Compound  Space group  Case  Method  Remark  Result  measured
Rb9Ni8O17  Cm  -  r²SCAN+U  the magnetic order is undecided  max. atomic moment 0.82 μ_B; magnetisation μ0M 0.14 T; magnitude of the spin polarisation P at the Fermi energy 100 %  -
Ba3V2S8  R-3m  -  PBE  -  density 3.18 g cm⁻³; energy of cohesion 4.36 eV/atom  -
LaH2I  P-3m1  -  r²SCAN+rVV10  -  magnetic moment 0.00 Bohr magnetons per atom  -
ThSbI  F-43m  -  r²SCAN+rVV10  -  density 7.44 g cm⁻³; signed distance to the hull of all other phases (positive above) 374 meV/atom; energy of cohesion 4.42 eV/atom  -
CrO3  Ama2  -  r2SCAN  -  theoretical smallest direct band-gap energy Eg,dir 2.46 eV  optical gap 2.0 eV (crystalline)
Ba2TiVO6  I4mm  -  r2SCAN  -  magnetic moment 0.00 Bohr magnetons per atom  -
NiFeReO6  P42nm  -  r²SCAN+U  -  atomic volume 10.6 Å^3/atom  -
Fe2O3  R3m  -  r²SCAN+U  -  E_form -1.59 eV/atom  Fe2O3 (trigonal, R-3c): formation enthalpy -822.2 kJ/mol, or -1.704 eV/atom (293 K)
NiHfS2  P3m1  -  PBEsol  -  atomic volume 16.3 Å^3/atom  -
Fe2Mo3N6  P-31m  -  r2SCAN  the magnetic order is undecided  max. atomic moment 3.48 μ_B; magnetisation μ0M 0.49 T; magnitude of the spin polarisation P at the Fermi energy 54 %; ferromagnetic stabilization energy relative to the lowest competing magnetic order -39.2 meV per magnetic atom  -
Sr2LuSbO6  I4/m  -  r2SCAN  -  atomic volume 13.7 Å^3/atom  -
CsAgHfF6  P4/nmm  -  r2SCAN  -  atomic volume 20.2 Å^3/atom  -
Fe3VO6  P1  -  r²SCAN+U  -  max. atomic moment 3.90 μ_B; magnetisation μ0M 0.00 T  -
OsGeP4  C2/c  -  r2SCAN  -  theoretical energy gap 1.39 eV  -
CsZrVF7  Cmcm  -  r2SCAN  -  theoretical energy gap 1.88 eV  -
AlSiP  Pnma  gap: HSE06, wavelength: 589, thickness: 500  r²SCAN with independent particles and HSE06's gap  -  ion-clamped dielectric constant within the independent-particle approximation (IPA) 8.95  -